{"compound": "amorphous 1:1:2 indium-gallium-zinc oxide", "system": "O atom (bonded to 1 Ga and 2 Zn at 1.83 to 1.97 Å), melt-quench model no. 2, without defects", "method": "LAK on r2SCAN geometries", "remark": "such values missed their lab check; a learned potential made the glass", "quadrupole coupling C_Q of ¹⁷O [MHz]": 4.72}